r2SCAN meta-GGA predicts that the (101) surface of ZrIn3 (I4/mmm) (ending in In over Zr) has a work function of 4.1 eV. HSE06 hybrid DFT predicts that the (10-1) surface of monoclinic Sr6Si2O (P21/c) (Sr-terminated, with Sr and Sr beneath, from the bulk band edges) has an electron affinity of 1.6 eV. r2SCAN meta-GGA gives the (100) surface of cubic InAl3As4 (P-43m) (terminated by In (out of InAl), with 2 As beneath, from the bulk band edges) an ionization energy of 4.8 eV. HSE06 hybrid DFT gives the (0001) surface of hexagonal Ba4Nb2O9 (P63/m) (terminated by a half layer of Ba, with 3 O beneath, from the bulk band edges) an ionization energy of 4.2 eV. r2SCAN meta-GGA predicts that the (110) surface of orthorhombic TaSbO4 (Pnna) (O-terminated, with O, O, Ta and O beneath) has a surface energy of 0.8 J/m2. r2SCAN meta-GGA predicts that the (100) surface of cubic TmNi4Au (F-43m) (Au-terminated, with 2 Ni beneath and, on the other side, terminated by 2 Ni, with Tm beneath) has a mean surface energy of 2.09 J/m² and a mean tensile surface stress averaged over directions of 1.4 N/m. r2SCAN with HSE06 band edges gives Sc vacancy in ScIn(BO3)2 (R-3) (in the growth that favours it most) a formation energy with Fermi level in mid gap of 4.00 eV. r2SCAN meta-GGA gives a random alloy of Mg0.5Zn0.5WO4 (P2/c) a volume of 11 Å³/atom. r2SCAN+U+rVV10 gives MnGe3Br8 (R-3m) an exfoliation energy of 12.3 meV/Å², an exfoliation energy of 56 meV/atom, a layer ionisation energy of 6.62 eV and a layer electron affinity of 3.77 eV. r2SCAN meta-GGA gives a random alloy of Cu2ZnSi0.875Sn0.125S4 (Pmn21) a volume of 18 Å³/atom. HSE06 hybrid DFT gives the (112) surface of DyPS4 (I41/acd) (ending in S over half a plane of S and S, from the bulk band edges) (remark: 4f levels left out) an electron affinity of 4.1 eV. r2SCAN+U predicts that the (010) surface of triclinic Y2Co(SO4)2(TeO3)2 (P-1) (O-terminated, with O and OTe beneath) has a tensile surface stress averaged over directions of 0.3 N/m. r2SCAN meta-GGA predicts that the (110) surface of HfIr3 (Pm-3m) (ending in 2 Ir over HfIr and, on the other side, ending in HfIr over 2 Ir) has a mean surface energy of 2.97 J/m² and a mean tensile surface stress averaged over directions of 2.1 N/m. RPA+ on HSE06's orbitals gives H_i migration in ZnS (zinc-blende, 1+ charge state) (remark: this method missed its lab check) a migration barrier (in all three dimensions) of 0.67 eV. r2SCAN meta-GGA gives the (10-10) surface of NiAs-type MoN (P63/mmc) (ending in N over 2 Mo) an outer atoms move out from slab middle (N) of -0.17 Å. r2SCAN with HSE06 band edges predicts that a C-on-In substitution in bixbyite In2O3 (24d: 0.28, 0, 0.25) has a transition level below conduction band (+1/0) of 0.03 eV. r2SCAN meta-GGA predicts that the (31-1) surface of monoclinic Sr2Hf3O8 (C2/m) (terminated by 2 O, with Hf beneath, from the bulk band edges) has an ionization energy of 6.6 eV. r2SCAN with HSE06 band edges predicts that a Mg-on-Sc substitution in orthorhombic YScO3 (Ibca) (on the 8b lattice site at 0.25, 0.25, 0.25) has an emission width at 300 K (electron capture at charge 0) of 0.67 eV. r2SCAN+rVV10 gives triclinic BaZnSn2F8 (P-1) an exfoliation energy of 29.4 meV/Å², an exfoliation energy of 75 meV/atom and an exfoliation energy without relaxing the layer of 45.5 meV/Å². r2SCAN meta-GGA predicts that the (001) surface of monoclinic Sr2YbTaO6 (P21/c) (O-terminated, with 2 Sr beneath, from the bulk band edges) has an ionization energy of 3.7 eV. r2SCAN meta-GGA predicts that Al on Si's site next to P on Si's site in HfSiO4 (I41/amd) has a metastable transition level above valence band (0/-1) of 5.97 eV. HSE06 hybrid DFT gives the O self-interstitial in tetragonal PbTeO3 (P41) a transition level above valence band (+2/0) of 0.66 eV, a transition level below conduction band (+2/0) of 3.17 eV, a transition level above valence band (0/-2) of 2.35 eV and a transition level below conduction band (0/-2) of 1.47 eV. RPA+ on HSE06's orbitals gives Si_i migration in MoS2 (bulk 2H, 2+ charge state) (remark: The program warned of gap_may_close; this method missed its lab check) a migration barrier (within the (0 0 1) plane) of 1.25 eV. r2SCAN meta-GGA predicts that an isolated Ru solute atom in D022 TiAl3 (remark: it replaces Ti; with a chemical potential of -1.72 eV for the replaced atom) has a heat of solution from its element of -1.71 eV.